Within r²SCAN+U, Li7Mn2O6F3 (space group C2/m, monoclinic) is found to have a density of 3.53 g/cm³ and an energy above competing phases of 1 meV/atom.
NaSr2BiS4 (space group Cmmm) was studied in DFT (r2SCAN), where its density equals 4.26 g/cm³.
La2Ir3Ge (space group R-3m) was studied in DFT-PBE, where its density equals 13.22 g/cm³, its energy above competing phases equals 45 meV/atom, its cohesive energy equals 6.42 eV/atom and its states at Fermi level equals 0.64 per eV per atom.
SrBi3 (space group I4/mmm) was studied in DFT (r2SCAN), where its density equals 9.10 g/cm³, its energy above competing phases equals 83 meV/atom, its cohesive energy equals 2.61 eV/atom and its states at Fermi level equals 0.53 per eV per atom.
Within DFT (r2SCAN), Mg2InS2Br3 (space group C2/m, monoclinic) is found to have a density of 3.57 g/cm³, an energy above competing phases of 47 meV/atom and a cohesive energy of 3.34 eV/atom.
Sc2BC2 (space group I4/mmm) was studied in r²SCAN+rVV10, where its density equals 3.52 g/cm³, its energy above competing phases equals -21 meV/atom, its cohesive energy equals 6.75 eV/atom and its states at Fermi level equals 0.34 per eV per atom.
Within DFT (r2SCAN), CeTcPN (space group P4/nmm, tetragonal) is found to have a density of 7.02 g/cm³, an energy above competing phases of 15 meV/atom, a cohesive energy of 5.81 eV/atom and a states at Fermi level of 0.52 per eV per atom.
LiIr4Pt2Cu (space group P3m1, trigonal) was studied in DFT (r2SCAN), where its density equals 18.28 g/cm³, its energy above competing phases equals 80 meV/atom, its cohesive energy equals 5.81 eV/atom and its states at Fermi level equals 0.77 per eV per atom.